Crystal, Symmetry, Theory, Result
Ni3Fe3O8, Imma, r²SCAN+U, net spin moment 0.00 μ_B/atom
MnRh3Sb4, P21/m, r²SCAN+rVV10, ρ_calc 8.91 g/cc; energy relative to the most stable decomposition products 88 meV/atom; cohesive energy 4.44 eV/atom; DOS at E_F 0.33 per eV per atom